Relaxed structures from a DFT study of a regular C-C bond near the interface of SiO2 on the polar faces of 4H-SiC (model 4)

They can include metastable forms and reference structures, such as a clean host or a free molecule. Learned potentials proposed many of the starting structures, and made any amorphous part.

A reaction's end (C92H10O62SSi118), relaxed in r2SCAN:
283
Lattice="11.0972 0 0 -0.4268 11.089 0 -0.2095 -0.4619 25.8273" pbc="T T T"
C 8.886 4.109 0.645
C 10.213 9.207 0.551
C 1.645 0.384 0.703
C 9.738 1.114 0.712
C 6.711 1.91 0.68
C 0.764 3.321 0.702
C 7.175 9.959 0.686
C 4.179 10.658 0.734
C 3.768 2.567 0.822
C 5.919 4.709 0.803
C 2.945 5.525 0.77
C -0.045 6.27 0.754
C 8.045 7.025 0.787
C 5.069 7.729 0.817
C 2.181 8.553 0.758
Si 6.312 0.146 1.252
Si 0.352 1.6 1.336
Si 8.449 2.362 1.292
Si 2.479 3.809 1.349
Si 10.595 4.56 1.335
Si 1.679 6.779 1.297
Si 9.769 7.512 1.302
Si 0.804 9.739 1.305
Si 8.92 10.451 1.254
Si 3.348 0.834 1.369
Si 7.626 5.296 1.365
Si 4.642 5.999 1.355
Si 6.768 8.231 1.375
Si 5.444 3.049 1.509
Si 3.84 8.964 1.506
C 6.346 0.123 3.189
C 0.364 1.592 3.226
C 8.469 2.341 3.205
C 2.49 3.806 3.249
C 10.604 4.549 3.229
C 1.663 6.783 3.213
C 9.766 7.516 3.209
C 0.796 9.719 3.21
C 8.911 10.454 3.176
C 3.354 0.84 3.259
C 5.475 3.054 3.342
C 7.623 5.286 3.254
C 4.654 6.012 3.257
C 6.773 8.249 3.257
C 3.808 8.981 3.34
Si 9.751 1.097 3.83
Si -0.052 6.283 3.839
Si 10.184 9.232 3.84
Si 7.199 9.979 3.836
Si 1.643 0.357 3.861
Si 6.777 1.826 3.877
Si 3.758 2.567 3.905
Si 0.784 3.317 3.864
Si 8.904 4.054 3.862
Si 5.922 4.792 3.902
Si 2.931 5.535 3.859
Si 8.061 7.018 3.86
Si 5.082 7.738 3.906
Si 2.076 8.491 3.877
Si 4.226 10.721 3.889
C 9.752 1.097 5.728
C 8.906 4.049 5.749
C 2.928 5.533 5.748
C -0.057 6.275 5.733
C 8.055 7.014 5.745
C 10.182 9.236 5.731
C 7.194 9.977 5.733
C 1.647 0.36 5.751
C 6.775 1.83 5.765
C 3.773 2.571 5.78
C 0.788 3.312 5.751
C 5.921 4.795 5.776
C 5.068 7.75 5.778
C 2.071 8.494 5.76
C 4.218 10.719 5.772
Si 8.055 0.6 6.382
Si 5.064 1.346 6.411
Si 2.068 2.088 6.398
Si 10.182 2.817 6.386
Si 7.204 3.558 6.392
Si 4.206 4.298 6.391
Si 1.219 5.038 6.373
Si 9.332 5.778 6.371
Si 6.346 6.524 6.39
Si 3.354 7.254 6.391
Si 0.361 8.001 6.374
Si 8.472 8.746 6.365
Si 5.492 9.483 6.4
Si 2.505 10.221 6.39
Si 10.607 10.961 6.37
C -0.059 -0.12 8.262
C 8.054 0.598 8.27
C 5.065 1.342 8.311
C 2.077 2.097 8.293
C 10.183 2.815 8.291
C 7.205 3.56 8.283
C 4.212 4.292 8.277
C 1.218 5.034 8.261
C 9.326 5.778 8.262
C 6.334 6.532 8.265
C 3.351 7.245 8.283
C 0.358 8.002 8.266
C 8.465 8.749 8.256
C 5.484 9.486 8.305
C 2.504 10.219 8.284
Si 1.651 0.373 8.895
Si 9.748 1.087 8.915
Si 6.787 1.828 8.905
Si 3.788 2.577 8.933
Si 0.79 3.324 8.923
Si 8.911 4.056 8.913
Si 5.92 4.806 8.876
Si 2.925 5.506 8.899
Si -0.061 6.265 8.876
Si 8.039 7.02 8.868
Si 5.052 7.756 8.914
Si 2.075 8.484 8.89
Si 10.171 9.248 8.87
Si 7.197 9.977 8.92
Si 4.199 10.71 8.95
C 5.926 4.824 10.738
C -0.057 6.265 10.748
C 8.033 7.031 10.732
C 10.169 9.253 10.74
C 1.652 0.384 10.767
C 9.735 1.078 10.814
C 6.804 1.823 10.78
C 3.822 2.576 10.844
C 0.787 3.323 10.825
C 8.913 4.064 10.813
C 2.924 5.478 10.782
C 5.041 7.756 10.81
C 2.071 8.473 10.765
C 7.186 9.983 10.823
C 4.186 10.709 10.875
Si 9.755 7.516 11.304
Si 0.79 9.731 11.331
Si 0.339 1.584 11.403
Si 5.582 3.098 11.361
Si 7.623 5.316 11.386
Si 4.615 6.014 11.396
Si 1.659 6.727 11.37
Si 6.761 8.256 11.416
Si 6.335 0.129 11.476
Si 3.333 0.88 11.496
Si 8.491 2.339 11.461
Si 2.507 3.747 11.492
Si 10.61 4.581 11.474
Si 3.743 8.966 11.481
Si 8.894 10.436 11.49
C 9.751 7.514 13.116
C 5.774 3.179 13.197
C 1.693 6.652 13.219
C 0.787 9.715 13.156
C 0.287 1.566 13.252
H 4.732 2.964 13.286
C 7.627 5.361 13.264
C 4.587 6 13.271
C 6.757 8.255 13.309
C 6.308 0.157 13.39
C 8.511 2.36 13.382
C 3.709 8.958 13.448
C 3.21 0.915 13.464
C 2.453 3.605 13.467
C 10.588 4.626 13.451
C 8.881 10.393 13.5
Si 8.118 7.06 13.803
Si 1.498 0.287 13.868
Si 5.936 4.875 13.861
Si 2.916 5.414 13.95
Si -0.022 6.47 13.923
Si 5.068 7.701 13.921
Si 1.872 8.394 13.927
Si 10.313 9.08 13.927
Si 9.725 1.073 13.975
Si 6.828 1.887 13.993
Si 0.667 3.267 13.959
Si 8.852 4.142 13.994
Si 4.138 10.73 13.992
Si 7.105 9.95 14.053
C 3.196 2.349 14.184
H 4.204 2.624 14.362
C 0.341 8.002 15.148
O 8.444 7.025 15.418
O 1.125 0.222 15.475
O 5.724 4.94 15.492
O 5.377 7.528 15.533
O 9.841 1.138 15.623
O 6.893 2.006 15.635
O 0.505 2.989 15.582
O 8.614 4.389 15.621
O 2.847 5.463 15.584
O 4.226 10.583 15.627
O 6.774 9.909 15.697
S 2.985 2.289 16.048
H 3.991 1.412 16.181
Si 0.261 1.455 16.159
H 0.341 8.061 16.228
Si 8.487 5.785 16.47
Si 5.653 6.235 16.492
Si 5.46 10.235 16.627
Si 6.719 1.932 17.245
Si 2.931 5.587 17.196
O 7.083 6.06 17.29
O 9.826 5.784 17.366
O 6.143 0.458 17.532
O 4.372 6.319 17.482
O 1.474 6.227 17.553
O 0.393 1.411 17.74
O 5.616 3.041 17.655
O 4.935 9.211 17.787
O 3.189 4.293 18.138
O 8.021 2.003 18.233
Si -0.008 6.265 18.236
O -0.383 7.801 18.614
Si 4.505 3.537 18.727
Si 0.205 0.9 19.247
O 10.467 10.407 19.235
Si 4.585 9.646 19.323
O 3.908 -0.265 19.422
O 3.837 2.28 19.439
O 0.079 5.264 19.528
Si -0.031 8.974 19.669
Si 8.501 1.988 19.802
O 5.387 4.392 19.795
O 1.573 9.027 19.788
O 10.121 1.828 19.869
O 5.941 10.077 20.03
O 1.604 1.013 20.053
Si 3.22 0.997 20.151
O 2.279 6.493 20.238
O 4.035 8.397 20.203
O 7.918 3.395 20.401
Si 2.536 8.045 20.64
Si 1.114 5.466 20.74
O 7.985 0.774 20.764
Si 6.452 3.896 20.918
O 8.228 9.258 20.94
O 10.574 8.501 21.139
Si 7.071 10.364 21.105
O 1.838 4.163 21.384
O 5.819 2.578 21.604
O 3.643 1.092 21.728
O 8.577 6.745 21.747
Si 9.139 8.261 21.817
O 6.559 5.113 21.968
O 0.411 6.176 22.017
O 2.153 8.22 22.221
Si 4.571 2.152 22.515
O 6.559 10.083 22.62
Si 7.509 6.109 22.794
Si 2.452 4.372 22.891
O 3.791 3.504 22.951
Si 1.392 7.022 23.028
O 2.618 5.951 23.303
O 6.646 7.381 23.403
O 9.167 8.571 23.423
Si 6.251 8.951 23.744
O 5.198 1.529 23.884
O 8.277 5.189 23.928
O 4.642 9.027 23.947
O 7.648 2.558 24.041
O 2.972 -0.35 24.133
O 1.005 1.427 24.101
O 10.12 3.231 24.09
O 1.466 3.925 24.065
O -0.018 10.054 24.069
O 0.32 7.46 24.164
Si 10.371 8.678 24.514
Si 8.66 3.723 24.585
Si 1.475 -0.002 24.674
Si 0.477 2.839 24.683
Si 6.267 2.272 24.854
Si 3.466 9.62 24.869
O 7.037 9.482 25.059
O 5.734 3.831 25.212
O 2.448 8.325 25.194
H 9.533 0.662 25.439
H 2.771 5.073 25.507
H -0.258 5.791 25.486
H 7.797 6.566 25.524
H 3.623 2.117 25.556
H 4.799 7.272 25.552

A reaction's end (C92H10O62SSi118), relaxed in r2SCAN:
283
Lattice="11.0972 0 0 -0.4268 11.089 0 -0.2095 -0.4619 25.8273" pbc="T T T"
C 8.886 4.122 0.639
C 10.216 9.216 0.554
C 1.646 0.394 0.703
C 9.738 1.123 0.71
C 6.715 1.921 0.679
C 0.763 3.33 0.702
C 7.178 9.968 0.678
C 4.182 10.667 0.736
C 3.769 2.576 0.819
C 5.922 4.719 0.804
C 2.946 5.534 0.769
C -0.045 6.279 0.752
C 8.045 7.034 0.783
C 5.07 7.737 0.816
C 2.184 8.561 0.757
Si 6.316 0.155 1.249
Si 0.351 1.608 1.335
Si 8.451 2.373 1.29
Si 2.479 3.817 1.346
Si 10.594 4.569 1.334
Si 1.679 6.788 1.295
Si 9.769 7.52 1.302
Si 0.806 9.748 1.305
Si 8.92 10.46 1.252
Si 3.349 0.843 1.368
Si 7.628 5.306 1.366
Si 4.644 6.008 1.354
Si 6.77 8.24 1.371
Si 5.445 3.058 1.506
Si 3.842 8.972 1.506
C 6.346 0.129 3.188
C 0.36 1.598 3.224
C 8.467 2.349 3.203
C 2.487 3.812 3.245
C 10.6 4.556 3.227
C 1.659 6.789 3.21
C 9.761 7.523 3.209
C 0.793 9.725 3.207
C 8.909 10.461 3.175
C 3.351 0.846 3.257
C 5.473 3.06 3.34
C 7.621 5.294 3.255
C 4.652 6.017 3.255
C 6.772 8.257 3.255
C 3.806 8.985 3.339
Si 9.746 1.103 3.831
Si -0.057 6.29 3.837
Si 10.18 9.238 3.839
Si 7.198 9.985 3.837
Si 1.638 0.362 3.857
Si 6.775 1.833 3.876
Si 3.755 2.573 3.9
Si 0.779 3.323 3.858
Si 8.9 4.061 3.863
Si 5.92 4.798 3.901
Si 2.928 5.541 3.854
Si 8.057 7.024 3.862
Si 5.082 7.742 3.905
Si 2.072 8.497 3.873
Si 4.225 10.726 3.885
C 1.637 0.362 5.745
C 9.743 1.101 5.73
C 0.778 3.318 5.743
C 2.922 5.539 5.742
C -0.066 6.28 5.729
C 10.175 9.24 5.732
C 7.191 9.982 5.736
C 6.771 1.835 5.764
C 3.767 2.575 5.773
C 8.897 4.054 5.75
C 5.917 4.796 5.775
C 8.047 7.017 5.75
C 5.067 7.751 5.777
C 2.064 8.499 5.754
C 4.214 10.721 5.766
Si 8.045 0.607 6.391
Si 5.06 1.348 6.403
Si 2.057 2.091 6.384
Si 10.172 2.822 6.383
Si 7.196 3.561 6.398
Si 4.201 4.303 6.383
Si 1.211 5.045 6.364
Si 9.325 5.781 6.373
Si 6.339 6.52 6.398
Si 3.349 7.262 6.381
Si 0.354 8.005 6.372
Si 8.467 8.747 6.371
Si 5.49 9.485 6.396
Si 2.499 10.226 6.382
Si 10.598 10.964 6.37
C 1.209 5.042 8.249
C 11.023 -0.12 8.264
C 8.037 0.606 8.287
C 5.056 1.342 8.297
C 2.057 2.098 8.27
C 10.169 2.819 8.286
C 7.192 3.559 8.295
C 4.201 4.295 8.264
C 9.316 5.778 8.264
C 6.323 6.517 8.282
C 3.345 7.257 8.268
C 0.35 8.004 8.265
C 8.458 8.744 8.265
C 5.483 9.483 8.297
C 2.496 10.224 8.274
Si 1.64 0.376 8.883
Si 9.736 1.093 8.921
Si 6.76 1.837 8.927
Si 3.769 2.574 8.894
Si 0.776 3.331 8.902
Si 8.901 4.058 8.919
Si 5.901 4.786 8.903
Si 2.919 5.522 8.873
Si -0.071 6.267 8.874
Si 8.028 7.011 8.881
Si 5.046 7.755 8.909
Si 2.066 8.492 8.88
Si 10.165 9.246 8.879
Si 7.191 9.975 8.923
Si 4.197 10.707 8.933
C 2.92 5.505 10.741
C -0.07 6.264 10.748
C 1.64 0.386 10.754
C 9.722 1.09 10.824
C 6.753 1.837 10.822
C 3.767 2.563 10.77
C 0.771 3.337 10.797
C 8.901 4.063 10.822
C 5.89 4.778 10.787
C 8.018 7.008 10.75
C 5.039 7.754 10.803
C 2.063 8.484 10.755
C 10.166 9.249 10.755
C 7.19 9.975 10.825
C 4.192 10.699 10.845
Si 1.649 6.739 11.348
Si 9.743 7.507 11.318
Si 0.791 9.744 11.34
Si 3.339 0.867 11.445
Si 0.34 1.605 11.39
Si 5.447 3.051 11.438
Si 2.499 3.779 11.41
Si 7.591 5.283 11.408
Si 4.606 6.018 11.391
Si 6.758 8.247 11.419
Si 6.337 0.115 11.473
Si 8.453 2.346 11.464
Si 10.605 4.577 11.481
Si 3.74 8.963 11.466
Si 8.897 10.44 11.493
C 9.735 7.503 13.135
C 0.305 1.612 13.24
C 1.682 6.682 13.194
C 0.828 9.783 13.176
C 2.605 3.656 13.315
C 7.551 5.272 13.294
C 4.584 6.019 13.266
C 6.765 8.239 13.311
C 6.342 0.115 13.379
C 3.362 1.008 13.393
C 8.419 2.368 13.374
C 5.287 3.004 13.357
C 3.717 8.955 13.426
C 10.63 4.601 13.488
C 8.909 10.411 13.508
C 3.75 2.571 13.786
Si 8.086 7.01 13.814
Si 1.586 0.4 13.861
Si 9.715 1.118 13.947
Si 5.798 4.766 13.894
Si 2.916 5.445 13.879
Si -0.016 6.471 13.928
Si 5.074 7.701 13.919
Si 1.887 8.416 13.913
Si 10.335 9.1 13.925
Si 6.705 1.863 14.005
Si 0.827 3.27 13.953
Si 8.845 4.11 14.012
Si 7.147 9.928 14.05
Si 4.189 10.718 13.96
H 3.737 2.593 14.877
C 0.365 8.01 15.143
O 8.428 6.977 15.426
O 1.165 0.336 15.47
O 5.642 4.893 15.527
O 2.812 5.394 15.515
O 5.372 7.509 15.538
O 9.854 1.293 15.585
O 6.897 1.962 15.638
O 0.806 2.977 15.594
O 8.607 4.351 15.644
O 4.357 10.478 15.573
O 6.875 9.84 15.702
Si 0.261 1.534 16.155
H 0.358 8.069 16.225
Si 8.456 5.748 16.488
Si 5.606 6.209 16.499
Si 5.548 10.152 16.616
H 2.949 -0.145 16.896
S 3.126 1.166 17.046
Si 2.908 5.481 17.125
Si 6.791 1.862 17.247
O 7.039 6.023 17.289
O 9.779 5.761 17.408
O 6.31 0.351 17.54
O 1.446 6.067 17.537
O 4.298 6.289 17.46
H 4.33 0.989 17.577
O 0.273 1.463 17.742
O 5.624 2.888 17.695
O 4.905 9.199 17.788
O 3.256 4.119 17.94
O 8.091 2.013 18.221
Si -0.018 6.212 18.241
O -0.308 7.779 18.57
Si 4.539 3.495 18.73
Si 0.214 0.892 19.245
O 10.515 10.388 19.183
Si 4.641 9.604 19.355
O 4.06 -0.237 19.596
O 3.866 2.377 19.646
O 0.044 5.255 19.568
Si 0.018 8.959 19.63
O 5.44 4.419 19.723
Si 8.512 1.984 19.809
O 1.623 9.045 19.759
O 10.124 1.769 19.937
O 1.627 0.998 20.034
O 6.071 9.889 19.984
Si 3.241 1.019 20.211
O 2.244 6.493 20.23
O 4.055 8.354 20.209
O 7.93 3.397 20.395
Si 2.546 8.038 20.633
O 7.897 0.788 20.729
Si 1.091 5.469 20.768
Si 6.462 3.917 20.894
O 8.362 9.363 20.983
O -0.469 8.457 21.094
Si 7.105 10.351 21.095
O 1.836 4.175 21.402
O 5.811 2.623 21.608
O 8.573 6.784 21.715
O 3.601 1.119 21.806
Si 9.199 8.274 21.811
O 6.571 5.146 21.93
O 0.409 6.176 22.056
O 2.156 8.224 22.211
Si 4.57 2.186 22.529
O 6.554 10.07 22.595
Si 7.519 6.131 22.77
Si 2.46 4.39 22.905
O 3.809 3.545 22.976
Si 1.406 7.035 23.043
O 2.633 5.969 23.313
O 6.653 7.389 23.399
O 9.207 8.55 23.42
Si 6.254 8.956 23.736
O 5.21 1.55 23.886
O 8.285 5.203 23.901
O 4.646 9.037 23.947
O 7.658 2.571 24.037
O 2.975 -0.341 24.14
O 1.005 1.439 24.102
O 10.127 3.252 24.086
O 1.474 3.939 24.078
O -0.013 10.065 24.071
O 0.348 7.474 24.188
Si 10.39 8.684 24.526
Si 8.665 3.742 24.576
Si 1.48 0.011 24.675
Si 0.48 2.852 24.684
Si 6.279 2.288 24.854
Si 3.472 9.631 24.872
O 7.045 9.491 25.049
O 5.749 3.847 25.213
O 2.462 8.332 25.196
H 9.534 0.67 25.437
H 2.775 5.081 25.507
H -0.261 5.799 25.485
H 7.797 6.572 25.521
H 3.626 2.125 25.553
H 4.8 7.28 25.551

A reaction's end (C92H10O62SSi118), relaxed in r2SCAN:
283
Lattice="11.0972 0 0 -0.4268 11.089 0 -0.2095 -0.4619 25.8273" pbc="T T T"
C 10.223 9.215 0.546
C 8.895 4.119 0.636
C 1.655 0.393 0.696
C 9.746 1.123 0.704
C 6.724 1.92 0.675
C 0.772 3.329 0.695
C -0.037 6.278 0.745
C 2.192 8.56 0.749
C 7.186 9.968 0.672
C 4.191 10.666 0.728
C 3.778 2.575 0.813
C 5.93 4.718 0.799
C 2.954 5.533 0.763
C 8.053 7.033 0.778
C 5.078 7.736 0.809
Si 6.324 0.154 1.243
Si 8.928 10.46 1.246
Si 0.359 1.607 1.328
Si 8.46 2.371 1.286
Si 2.488 3.816 1.34
Si 10.603 4.568 1.328
Si 4.652 6.007 1.348
Si 1.687 6.787 1.288
Si 9.777 7.519 1.294
Si 0.814 9.747 1.297
Si 3.358 0.842 1.361
Si 7.636 5.305 1.36
Si 6.777 8.24 1.365
Si 5.453 3.058 1.501
Si 3.85 8.971 1.499
C 6.353 0.128 3.181
C 3.358 0.845 3.25
C 0.367 1.597 3.217
C 8.475 2.348 3.198
C 2.494 3.811 3.239
C 10.607 4.556 3.22
C 7.628 5.293 3.248
C 4.659 6.017 3.249
C 1.666 6.789 3.203
C 9.768 7.523 3.202
C 6.779 8.256 3.249
C 0.8 9.724 3.199
C 8.916 10.46 3.168
C 5.48 3.059 3.334
C 3.813 8.985 3.332
Si 1.645 0.361 3.849
Si 9.753 1.103 3.824
Si 2.935 5.54 3.848
Si -0.05 6.289 3.83
Si 10.187 9.237 3.832
Si 7.205 9.985 3.831
Si 6.782 1.832 3.869
Si 3.762 2.572 3.894
Si 0.786 3.323 3.852
Si 8.907 4.061 3.857
Si 5.928 4.797 3.895
Si 8.065 7.024 3.856
Si 5.088 7.742 3.898
Si 2.079 8.496 3.866
Si 4.232 10.725 3.878
C 1.643 0.362 5.737
C 9.749 1.1 5.723
C 0.784 3.318 5.736
C 8.903 4.054 5.744
C 2.928 5.539 5.734
C -0.06 6.28 5.723
C 8.053 7.017 5.743
C 2.07 8.498 5.747
C 10.181 9.24 5.725
C 7.197 9.982 5.729
C 6.777 1.835 5.757
C 3.773 2.574 5.766
C 5.923 4.796 5.768
C 5.073 7.751 5.77
C 4.221 10.721 5.759
Si 8.051 0.607 6.384
Si 5.066 1.348 6.396
Si 2.063 2.091 6.377
Si 10.178 2.821 6.376
Si 7.202 3.561 6.392
Si 4.207 4.303 6.375
Si 1.217 5.044 6.356
Si 9.331 5.781 6.366
Si 6.345 6.52 6.391
Si 3.355 7.262 6.373
Si 0.36 8.005 6.365
Si 8.473 8.747 6.364
Si 5.496 9.484 6.389
Si 2.505 10.225 6.374
Si 10.603 10.964 6.363
C 1.214 5.042 8.242
C 11.028 -0.12 8.257
C 8.042 0.606 8.28
C 5.061 1.342 8.289
C 2.062 2.098 8.262
C 10.173 2.819 8.279
C 7.198 3.559 8.289
C 4.206 4.295 8.256
C 9.321 5.778 8.258
C 6.328 6.518 8.275
C 3.351 7.258 8.259
C 0.355 8.004 8.258
C 8.463 8.744 8.258
C 5.488 9.483 8.29
C 2.501 10.224 8.266
Si 1.644 0.376 8.874
Si 9.74 1.093 8.914
Si 6.766 1.837 8.92
Si 3.774 2.575 8.885
Si 0.781 3.33 8.894
Si 8.906 4.058 8.913
Si 5.906 4.787 8.895
Si 2.924 5.523 8.865
Si -0.066 6.267 8.868
Si 8.033 7.011 8.874
Si 5.051 7.756 8.903
Si 2.072 8.492 8.873
Si 10.168 9.247 8.871
Si 7.196 9.976 8.917
Si 4.202 10.707 8.925
C 1.643 0.386 10.744
C 2.924 5.506 10.732
C -0.065 6.264 10.742
C 8.023 7.009 10.743
C 2.069 8.484 10.748
C 10.168 9.249 10.746
C 9.725 1.089 10.818
C 6.758 1.838 10.815
C 3.771 2.565 10.76
C 0.774 3.336 10.788
C 8.905 4.063 10.817
C 5.895 4.78 10.779
C 5.043 7.756 10.797
C 7.192 9.976 10.819
C 4.195 10.7 10.837
Si 1.653 6.74 11.341
Si 9.747 7.507 11.31
Si 0.794 9.742 11.328
Si 3.341 0.869 11.434
Si 0.343 1.604 11.381
Si 5.452 3.054 11.428
Si 2.502 3.781 11.398
Si 7.596 5.284 11.401
Si 4.61 6.019 11.384
Si 6.762 8.248 11.413
Si 6.338 0.117 11.467
Si 8.457 2.346 11.46
Si 10.61 4.577 11.474
Si 3.745 8.966 11.461
Si 8.899 10.44 11.487
C 9.739 7.503 13.127
C 0.307 1.609 13.232
C 1.688 6.683 13.188
C 0.831 9.777 13.16
C 5.29 3.008 13.344
C 2.607 3.66 13.299
C 7.556 5.273 13.287
C 4.587 6.021 13.258
C 6.769 8.24 13.304
C 6.338 0.119 13.374
C 3.362 1.013 13.377
C 8.422 2.367 13.373
C 3.721 8.962 13.43
C 10.635 4.599 13.482
C 8.907 10.41 13.505
Si 1.589 0.391 13.846
C 3.752 2.579 13.762
Si 8.09 7.012 13.807
Si 9.717 1.116 13.944
Si 0.833 3.265 13.943
Si 5.802 4.769 13.886
Si 2.92 5.446 13.872
Si -0.011 6.471 13.921
Si 5.079 7.703 13.914
Si 1.889 8.417 13.907
Si 10.338 9.1 13.917
Si 6.705 1.867 14.004
Si 8.85 4.11 14.007
Si 7.138 9.932 14.044
Si 4.182 10.731 13.957
H 3.735 2.605 14.849
C 0.368 8.011 15.136
O 1.158 0.288 15.447
O 8.436 6.979 15.418
O 5.65 4.896 15.519
O 2.823 5.386 15.511
O 5.378 7.507 15.529
O 9.864 1.282 15.585
O 6.886 1.966 15.638
O 0.817 2.955 15.582
O 8.614 4.353 15.639
O 4.311 10.545 15.588
O 6.831 9.853 15.687
Si 0.284 1.501 16.13
H 0.362 8.073 16.217
Si 8.466 5.75 16.481
Si 5.618 6.212 16.491
Si 5.519 10.192 16.617
S 3.392 1.333 16.898
H 2.816 0.141 17.06
Si 2.926 5.486 17.121
Si 6.799 1.868 17.253
O 7.05 6.028 17.283
O 9.792 5.763 17.399
O 6.311 0.366 17.549
H 2.427 1.991 17.538
O 1.461 6.067 17.531
O 4.311 6.298 17.455
O 0.345 1.432 17.722
O 5.717 2.963 17.732
O 4.898 9.209 17.773
O 3.285 4.127 17.941
O 8.126 1.988 18.206
Si -0.006 6.213 18.233
O -0.298 7.779 18.567
Si 4.572 3.499 18.736
Si 0.229 0.888 19.236
O 10.52 10.389 19.191
Si 4.639 9.623 19.335
O 4.042 -0.229 19.555
O 0.06 5.255 19.559
Si 0.023 8.956 19.63
O 3.883 2.391 19.656
Si 8.531 1.98 19.793
O 5.431 4.437 19.759
O 1.626 9.048 19.759
O 10.151 1.787 19.91
O 1.661 1.01 19.986
O 6.058 9.931 19.978
Si 3.272 1.025 20.21
O 2.259 6.499 20.221
O 4.063 8.373 20.199
O 7.933 3.388 20.377
Si 2.559 8.044 20.627
O 7.947 0.78 20.73
Si 1.107 5.473 20.759
Si 6.473 3.912 20.898
O 8.345 9.327 20.958
O -0.466 8.46 21.094
Si 7.114 10.349 21.084
O 1.851 4.177 21.393
O 5.83 2.611 21.611
O 8.593 6.768 21.719
O 3.62 1.106 21.804
Si 9.201 8.266 21.803
O 6.593 5.129 21.946
O 0.424 6.179 22.046
O 2.169 8.226 22.206
Si 4.585 2.181 22.529
O 6.571 10.069 22.588
Si 7.537 6.124 22.776
Si 2.471 4.39 22.898
O 3.816 3.537 22.97
Si 1.418 7.037 23.036
O 2.645 5.969 23.306
O 6.668 7.387 23.395
O 9.211 8.558 23.41
Si 6.268 8.955 23.729
O 5.219 1.545 23.888
O 8.305 5.203 23.91
O 4.659 9.036 23.939
O 7.667 2.57 24.033
O 2.985 -0.346 24.132
O 1.026 1.441 24.094
O 10.136 3.241 24.081
O 1.478 3.944 24.067
O -0.007 10.069 24.064
O 0.355 7.477 24.176
Si 10.396 8.687 24.516
Si 8.677 3.737 24.575
Si 1.49 0.01 24.668
Si 0.492 2.851 24.677
Si 6.289 2.287 24.852
Si 3.483 9.627 24.864
O 7.055 9.492 25.044
O 5.757 3.846 25.207
O 2.472 8.328 25.188
H 9.54 0.671 25.431
H 3.634 2.124 25.547
H 2.783 5.081 25.5
H -0.252 5.798 25.478
H 7.804 6.571 25.515
H 4.809 7.278 25.544
